Within r2SCAN+U, Tl2WO6 in P2/c is found to have a volume of 13 Å³ per atom.
triclinic MoHg$_{7}$As$_{6}$P$_{6}$O in P1 was studied in r2SCAN+rVV10, where its volume equals 24 Å³ per atom.